| Compound | System | Method | Remark | Result |
|---|---|---|---|---|
| amorphous Si3N4 with 4.3 NH2 and 4.3 NH per nm² | reaction NH2* + phenol → OPh* + NH3, 1.16 nm² cell, gas at 10 Pa | transition-state theory on r2SCAN+rVV10 | not checked against measurements; its edge-sharing tetrahedra may be unusually reactive; one patch of a glass that a learned potential made; the slab has a lower form; with estimated vibrations | E$_A$ (Arrhenius) for volatile product desorption at 250 °C 0.45 eV; base-10 logarithm of the Arrhenius A factor for release of the gaseous product from the surface, in s⁻¹, at 250 °C 16.2; log10 of the rate coefficient for desorption of the gaseous product in s⁻¹ at 250 °C 11.9 |
| SiHF on (131)-oriented C54 TiSi$_2$ with a mixed Si/Ti terminating layer (crystal axes chosen so that a < b < c) | - | rev-vdW-DF2 | this method missed its lab check; some starts fell apart, so it may be short-lived | formation energy referenced to gas-phase HF, SiH$_4$ and H$_2$ -2.34 eV |
| CH$_2$C(NH$_2$)NH$_2$/NiSi(111) with mixed Ni/Si termination | - | rev-vdW-DF2 | - | shortest C–Si bond length between adsorbate and surface 1.93 Å; shortest N–Si bond length between adsorbate and surface 1.95 Å; C–C bond distance in the adsorbate 1.53 Å; longest C–N bond in the adsorbed species 1.54 Å |
| threefold-coordinated Si atom (Si_3≡Si•) near the interface of HfO$_2$/SiO$_2$ on Si(001) | 0.6 Å into the Si from interface 4, the lower (001) face of Si against SiO2, total charge 0, reaction: Si-H + H2O → Si-OH + H2 | HISS | one path at one site in one model; an end point may not be fully relaxed; the path dips below its start; not checked against measurements | relative energy of the initial configuration (zero: neutral passivated defect alone + gaseous H$_2$O) 0.38 eV |